{"formula": "clean W(110) surface", "case": "butylamine adsorbed, 1.13 nm² cell, gas at 10 Pa", "xc": "transition-state theory on r²SCAN+rVV10", "base-10 logarithm of the equilibrium fractional coverage of the intact adsorbate at 250 °C, without reactions": 0.0}
{"formula": "MeOH adsorbed on hydroxylated hexagonal La2O3(0001), with 10.0 OH per nm²", "case": "coverage 0.83 per nm², intact", "xc": "ωB97M-V//r²SCAN+rVV10", "remark": "not checked against measurements; one of several forms of this termination; the surface is metastable, as it has a lower form; a bond of the surface opens", "electronic adsorption energy ΔE_ads, exothermic negative [eV]": -1.03}
{"formula": "atomic boron overlayer on the nickel (111) surface", "case": "0.85 nm² cell", "xc": "r²SCAN+rVV10//rev-vdW-DF2", "remark": "not checked against measurements; the surface itself rearranges; lies above a mixture of thinner and denser layers in rev-vdW-DF2", "mean energy of formation per adsorbate from BH₃(g) and H₂(g) at 4.7 per nm² [eV]": -1.14}
{"formula": "amorphous SiO₂ with an amorphous HfO₂ overlayer", "case": "O atom (bonded to 1 Si at 1.62 Å and 2 Hf at 2.18 to 2.21 Å; 0.6 Å into the amorphous SiO2 from the interface) in a stack", "xc": "r²SCAN ΔSCF on HSE06 geometries", "remark": "atoms' shifts narrowly missed their lab check; one small model of the interface; includes this model's interface dipole", "EB − ⟨EB⟩ for O 1s (average taken inside the amorphous HfO₂) [eV]": 0.80}
{"formula": "Pr-doped tetragonal (P42/nmc) HfO₂ with Pr on 6.25% of cation sites and compensating vacancies on 1.56% of O sites", "case": "stress-free, one quasi-random Hf30Pr2O63 cell", "xc": "r²SCAN+rVV10", "remark": "the tetragonal cell is distorted, and is tetragonal only on average", "volume per cation site [Å3]": 33.67}
{"formula": "InGaZnO₄ in the amorphous phase", "case": "In atom (neighbours O at 2.09, 2.12, 2.21, 2.22, 2.24 and 2.25 Å; nearest metal Zn at 2.97 Å; 6.19 Å from the defect) at an O vacancy (charge +1; the missing O was bonded to 2 Ga and 1 Zn; nearest metals Ga at 2.3 Å, Zn at 2.7 Å, Ga at 3.2 Å, Ga at 3.3 Å and Zn at 3.5 Å)", "xc": "HSE06 on r²SCAN geometries", "remark": "not checked against measurements; a learned potential made the glass; this method's Ga and In couplings were 30 to 70% too small in two measured radicals; the isotropic part lacks core polarization; this form is never the stable one in HSE06", "¹¹⁵In isotropic hyperfine coupling constant [MHz]": 34.1, "smallest-magnitude eigenvalue of the In-115 hyperfine matrix [MHz]": 33.3, "principal hyperfine parameter Aii of ¹¹⁵In (second largest in magnitude) [MHz]": 33.4, "¹¹⁵In HFCC (largest-magnitude principal component) [MHz]": 35.5}
{"formula": "clean Cu(110) surface", "case": "etch step Cl2(g) → 2 Cl (each on 2 Cu) (Cl2 breaking its Cl-Cl bond), 1.08 nm² cell", "xc": "r²SCAN+rVV10", "remark": "not checked against measurements", "reaction energy relative to the separated reactants [eV]": -5.13}
{"formula": "a single Si adatom on Co(0001)", "xc": "r²SCAN+rVV10", "remark": "not checked against measurements", "adsorption energy relative to the free atom (negative = bound) [eV]": -4.976}
{"formula": "CoAl (cobalt aluminide)", "sg": "Pm3̄m", "case": "free-standing (100) slab, 1.84 nm thick,, 13 atomic layers, both faces Al-terminated", "xc": "r²SCAN on rescaled PBEsol geometries", "electronic density of states at the Fermi energy, N(EF) [states/(eV atom)]": 0.299}
{"formula": "the gas-phase ion-pair formation e⁻ + MoH(CO)3 → Mo(CO)3⁺ + H⁻ + e⁻", "xc": "PBE0-D3(BJ)//ωB97X-D3(BJ)", "remark": "not checked against measurements", "Eth (thermochemical, 0 K) [eV]": 9.15}
{"formula": "one In atom on free-standing monolayer 1T-TiS2 with one S vacancy in the upper face", "case": "where it lands from above, in a periodic sheet of 47 atoms", "xc": "r²SCAN+rVV10", "work function of the atom-bearing side [eV]": 5.21}
{"formula": "clean Ir(111) surface", "case": "N atom (bonded to 2 C and Si, and to Ir of the surface) of intact adsorbed SiMe3(NMe2), coverage 0.98 per nm²", "xc": "r²SCAN ΔSCF on r²SCAN+rVV10 geometries", "remark": "its lab check passed, but had no case like this", "N 1s BE (vs. EF, one-point calibration to experiment) [eV]": 399.08}
{"formula": "ferroelectric orthorhombic hafnium oxide", "case": "Ta atom occupying a Hf lattice site, net spin 0 μB at charge -3 and 1 μB at charge -4", "xc": "r2SCAN", "configuration coordinate displacement ΔQ for the -3/-4 transition [amu^½ Å]": 7.65, "max. atomic displacement, -3/-4 [Å]": 0.44}
{"formula": "GaN, layered hexagonal, buckling suppressed by constraint, Y dopant on 16.7% of cation sites", "case": "clamped to the wurtzite phase's (0001) plane at -1% biaxial strain, one quasi-random Ga40Y8N48 cell", "xc": "r2SCAN", "remark": "the same calculation in HSE06 missed its lab check", "calculated band-gap energy (counting any defect levels) [eV]": 2.1}
{"formula": "hydroxylated monoclinic-phase ZrO₂ (1̄11), bridging OH site density 4.5 per nm²", "case": "reaction OH* + MeSO3H → O3SMe* + H2O (surface group's replacement), 1.33 nm² cell", "xc": "HSE06-D3(BJ)//r²SCAN+rVV10", "remark": "not checked against measurements; no saddle was found; the barrier from the intact adsorbed state is unknown; the product isn't quite the equation's", "overall kinetic barrier for reaction and desorption (largest cumulative climb between any state and a later one) [eV]": 0.32}
{"formula": "wurtzite-type Ga₀.₇₅Sc₀.₂₅N with lanthanum substituted on 12.5% of the cation sites", "case": "stress-free, one quasi-random Ga30Sc12La6N48 cell, uniform polarization reversal through the layered hexagonal structure", "xc": "PBEsol", "remark": "the same calculation in r2SCAN+rVV10 missed its lab check; real films switch at far lower fields", "Ec,int from the path's maximum slope, forward direction [MV/cm]": 19.0, "ideal coercive field from the steepest point of the switching energy profile, backward [MV/cm]": 20.3}
{"formula": "transition state in the aqueous oxidation of the Ge-Si bond of Ge(SiH3)3-SiH3 (a cluster model of SiGe) by H2O2", "case": "3 further explicit waters, etchant at 1 mol/L, one-step oxidation; at this point: Ge-O forms, Si-O forms, Ge-Si breaks, O-O breaks and 3 H transfers", "xc": "ωB97M-V/SMD//B3LYP-D4", "Wiberg bond index of the Ge–Si bond to the leaving group": 0.47, "intrinsic atomic orbital (IAO) charge on the Ge center [e]": -0.42, "q_IAO(leaving Si) [e]": 0.79, "Ge-O Wiberg bond order (forming bond)": 0.09}
{"formula": "N on O's site in amorphous In-Ga-Zn oxide (In:Ga:Zn = 1:1:4)", "case": "at an O site originally bonded to Ga at 1.82 Å, Zn at 1.89 Å, Zn at 1.92 Å", "xc": "HSE06", "remark": "a learned potential made the glass; not checked against measurements, and a related check on crystals missed; a single hole may be bound too weakly; one site in one model", "effective correlation energy U [eV]": 1.85}
{"formula": "CdCoLa₄", "sg": "F4̄3m", "case": "r2SCAN structure", "xc": "PBEsol + Boltzmann transport with a constant mean free path", "remark": "the same calculation in r2SCAN missed its lab check", "low-field ordinary Hall constant at 295 K (positive if hole-like) [×10⁻¹⁰ m³/C]": -11.3}
{"formula": "NCO neutral loss (SiF₃(NCO)⁻ → SiF₃⁻, gas phase)", "xc": "ωB97M-V//ωB97X-D3(BJ)", "remark": "not checked against measurements", "ΔE of dissociation at 0 K [eV]": 3.23}
{"formula": "the gas-phase protolysis WH2Cp2 + HI → WHCp2I + H2", "xc": "ωB97M-V//ωB97X-D3(BJ)", "remark": "this method missed its lab check on activation energies", "activation enthalpy ΔH‡ at 298 K for the singlet pathway from isolated reactants [kJ/mol]": 84.4}
{"formula": "gas-phase dissociative ionization e⁻ + Cu(OMe)2 → Cu(OMe) + OCH3⁺ (rearranged) + 2 e⁻", "xc": "B2GP-PLYP-D3(BJ)//ωB97X-D3(BJ)", "remark": "not checked against measurements; the double hybrid and the other functionals disagree", "Eth (thermochemical, 0 K) [eV]": 9.00}
{"formula": "Cl-terminated α-cristobalite SiO₂(101) (4.9 Cl nm⁻²)", "case": "etch step (*O)3SiCl + HF(g) + H2O(g) → (*O)3SiF + HCl(g) + H2O(g) (HF replacing Cl, with H2O as the proton's relay), 1.63 nm² cell", "xc": "RPBE//r²SCAN+rVV10", "remark": "not checked against measurements", "coadsorption energy E_coads of both reactant molecules (negative = bound) [eV]": -0.09, "E_rxn (non-interacting products minus non-interacting reactants) [eV]": -0.58, "reaction energy before product desorption (relative to isolated reactants) [eV]": -0.51, "E(both gaseous products desorbed) − E(both adsorbed) [eV]": -0.07}
{"formula": "gas-phase reaction BMe3(NHMe2) → BMe3 + HNMe2", "xc": "a collision-limit estimate on PBE0-D3(BJ)", "remark": "not checked against measurements; at the collision or kT/h limit", "log10 of an upper bound on the high-pressure rate constant in s⁻¹ at 400 °C": 13.1}